First-principles data

- Ca-Hf co-doped h-BN-like GaN (8.33% Ca, 8.33% Hf of cation sites), constrained to be planar, no applied stress, one SQS realization with cell contents Ga40Ca4Hf4N48: HSE06 on r2SCAN+rVV10 geometries (remark: not checked against measurements) energy referenced to the wurtzite polymorph 347.0 meV per formula unit